r²SCAN gives the (11-25)[1-100] symmetrical tilt boundary in hexagonal close-packed rhenium (remark: this method missed its lab check) a grain boundary energy of 1.835 J m⁻² and an excess volume divided by interface area, δV of 0.22 Å.

r²SCAN with HSE06 band edges gives boron at the oxygen position (BO) in O<sub>2</sub>Zr (space group P4<sub>2</sub>/nmc, #137) (in the growth that favours it most, with chemical potentials relative to the elements of -1.35 eV for B and -5.34 eV for O) (remark: an unsure finite-size correction; not checked against measurements) a formation energy (charge +5, Fermi level at VBM) of -17.77 eV and an energy of defect formation with the Fermi level at the gap centre of -3.50 eV.

PBEsol (partly with r²SCAN force constants) + T-matrix and Boltzmann transport predicts that beryllium at the carbon position (BeC) in 4H-CSi (4H polytype, quasi-cubic (k) C site, charge -2, no free-carrier scattering, averaged over directions) (remark: the same calculation in r2SCAN missed its lab check on dopants that give free carriers; the defect's scattering is probably a little low; the change in the bonds probably reaches beyond the atoms calculated) has a defect concentration for a 10% reduction in lattice thermal conductivity at 300 K of 1e+19 cm⁻³ and a defect concentration for a 50% reduction in lattice thermal conductivity at 300 K of 1.7e+20 cm⁻³.

rev-vdW-DF2 gives an ordered monolayer of the amine C4H11N (R-NH2 → RNH2*, R = butyl) on pristine m-HfO<sub>2</sub>(001) (3.79 molecules per nm², 1 per cell) (remark: this kind of calculation missed its lab check) a ML thickness (top atom of uncoated substrate to top atom of film, leaving out H) of 4.0 Å.

PW6B95-D3(BJ)//ωB97X-D3(BJ) predicts that the oxidative addition reaction Pt(CH<sub>3</sub>)<sub>2</sub>(CO) + HCl → PtH(CH<sub>3</sub>)<sub>2</sub>Cl(CO) in the gas phase (remark: the same calculation in ωB97M-V missed its lab check on activation energies) has an enthalpy of activation at 298 K (singlet pathway, from separated reactants) of 0.1 kJ/mol.

r²SCAN+rVV10 predicts that a neutral Si atom on Ge's site in H-covered Ge(111) (1.25 nm² cell) (remark: this method missed its lab check) has a segregation energy from the eighth atomic layer to the top atomic layer (negative if favourable) of -0.15 eV, a segregation energy from the eighth atomic layer to the second atomic layer (negative if favourable) of -0.02 eV, a segregation energy from the eighth atomic layer to the third atomic layer (negative if favourable) of -0.01 eV and a segregation energy from the eighth atomic layer to the fourth atomic layer (negative if favourable) of 0.00 eV.

r²SCAN predicts that an O atom (bonded to 2 In, 1 Ga and 1 Zn at 1.88 to 2.23 Å) in amorphous In-Ga-Zn oxide (In:Ga:Zn = 2:2:1) (defect-free, quenched sample 5) (remark: such values missed their lab check; a learned potential made the glass) has a ¹⁷O NMR quadrupolar coupling parameter C_Q of 2.21 MHz and a quadrupole asymmetry parameter η of 0.39.

LDA + Landauer transport gives Mn at the (221)[1-10] Σ9 STGB of fcc Cu (substituting for Cu, 2.61 solute atoms per nm²) (remark: the same calculation in r2SCAN missed its lab check on pure metals' clean boundaries; the functionals differ widely on the added resistance; what a magnetic solute adds depends strongly on the functional; may not be converged) a specific resistance of the spin-up channel of 0.512 fΩ m² and a spin-down areal resistance of 0.816 fΩ m².

r²SCAN predicts that vacancy-compensated, anion-doped Pca2₁ Hf<sub>0.5</sub>Zr<sub>0.5</sub>O<sub>2</sub> with N on 9.38% of anion sites and 4.69% of O sites empty (stress-free, one quasi-random Hf16Zr16O55N6 cell, single domain, axis 1 the long one and 3 along the polarization as counted from fluorite) (remark: not checked against measurements; a more distorted form of the stress-free polar phase is lower) has an elastic stiffness constant C<sub>11</sub> of 364 GPa, an elastic stiffness constant C<sub>22</sub> of 413 GPa, an elastic stiffness constant C<sub>33</sub> of 395 GPa, an elastic stiffness constant C<sub>23</sub> of 139 GPa, an elastic stiffness constant C<sub>13</sub> of 116 GPa and an elastic stiffness constant C<sub>12</sub> of 145 GPa.

r²SCAN gives PtSnSr (space group Pnma, #62) (r2SCAN structure, axes b < a < c) a G/A (ballistic) across (001) of 0.316 ×10¹⁵ S/m², a G/A (ballistic) across (100) of 0.256 ×10¹⁵ S/m², a G/A (ballistic) across (010) of 0.349 ×10¹⁵ S/m², a G/A (ballistic) across (110) of 0.328 ×10¹⁵ S/m², a G/A (ballistic) across (101) of 0.302 ×10¹⁵ S/m² and a G/A (ballistic) across (011) of 0.355 ×10¹⁵ S/m².

r²SCAN gives a Ga atom (neighbours O at 1.85, 1.86, 1.88 and 1.90 Å; nearest metal Ga at 2.77 Å; 3.15 Å from the defect) at an O vacancy (charge +2; the missing O was bonded to 3 Ga; nearest metals Ga at 2.1 Å, Ga at 2.6 Å, Ga at 2.7 Å, Ga at 3.1 Å and Ga at 3.4 Å) in amorphous InGaO_x (In/Ga = 1/5) (remark: such values missed their lab check; a learned potential made the glass; includes a lasting rearrangement of the glass; the sign means little, as η is near 1) a ⁷¹Ga QCC (C_Q) of 10.5 MHz and a quadrupole asymmetry parameter η of 0.88.

LAK on r²SCAN geometries gives an O atom (bonded to 1 In and 3 Ga; 3.56 Å from the defect) at interstitial H (charge -1; as a hydroxyl; nearest metals Zn at 2.4 Å, In at 2.5 Å, In at 2.5 Å, In at 2.6 Å and Ga at 2.9 Å) in low-density a-InGaZnO<sub>4</sub> model with ρ = 5.53 g·cm⁻³ (remark: such values missed their lab check; a learned potential made the glass; it may ionize in a larger cell; metals trap two of the electrons, and in HSE06 such forms are almost never as stable as charge +1) a ¹⁷O NMR quadrupolar coupling parameter C_Q of 3.67 MHz.

vdW-DF2 gives CH<sub>3</sub>F on an initially clean (110) surface of NiAl (coverage 1.08 per nm², intact) (remark: the same calculation in r2SCAN+rVV10 missed its lab check) an E<sub>ads</sub> (negative for stable adsorption) of -0.23 eV.

ωB97X-D3(BJ) gives gaseous InMe(NMe2)⁺ (singlet, cation of: (dimethylamido)(methyl)indium) a Hirshfeld charge on In of 0.92 e, a methyl ligand charge (Hirshfeld) of 0.06 e and a NMe₂ fragment Hirshfeld charge of 0.03 e.

DLPNO-CCSD(T)/CBS//B3LYP-D4 plus ωB97M-V/SMD solvation predicts that the aqueous reaction with reactants HCl and SiH<sub>2</sub>(GeH<sub>3</sub>)<sub>2</sub> and products SiH<sub>2</sub>Cl(GeH<sub>3</sub>) and GeH<sub>4</sub> (undissociated molecules at 1 mol/L in pure water, no explicit solvent) (remark: checked against only a few measurements) has a Gibbs free energy of reaction at 25 °C of -66.2 kJ/mol.

ωB97M-V//ωB97X-D3(BJ) predicts that the gas-phase dissociative electron attachment e⁻ + SiCl3(StBu) → SiCl2(StBu) + Cl⁻ (remark: not checked against measurements) has a 0 K thermochemical threshold energy of 1.10 eV.